Computed values

NdRh4B4 (space group P42/nmc) | DFT (r2SCAN) | partial DOS of Nd 5d states at EF per eV and Nd atom 0.57 | partial DOS of Rh 4d states at EF per eV and Rh atom 0.61 | partial DOS of B 2p states at EF per eV and B atom 0.31
Mg₅HfPt₆ (space group Cmmm) | DFT (r2SCAN) | partial DOS of Hf 5d states at EF per eV and Hf atom 0.48 | partial DOS of Pt 5d states at EF per eV and Pt atom 0.12